Within GW (G0W0@PBE), Zn<sub>2</sub>Sn<sub>2</sub>S<sub>3</sub>Se in P3m1 is found to have a calculated E<sub>g</sub> of 1.25 eV.